Calculated properties

Mg2Al2SiO5(OH)4 (space group P2_1, no. 4) by r2SCAN+rVV10 → V/N 9.3 Å^3/atom
CoGa3 (space group P4_2/mnm, no. 136), (001) slab, no spin by r2SCAN → γ_surf 1.18 J/m^2